Simulation summary

With HSE, we obtain for the indium nitride InN in P6_3mc, hexagonal a calculated fundamental gap including SOC of 0.69 eV. Measurements on InN (phase not stated) find a band gap of 0.7 eV (298 K, low doping, approximate).

With dielectric-dependent hybrid r2SCAN, we obtain for the zinc tin phosphide ZnSnP2 in I-42d, tetragonal a calculated fundamental gap including SOC of 1.81 eV. Measurements on ZnSnP2 (I-42d) find a band gap of 1.45 eV (chalcopyrite, 300 K, direct, undoped).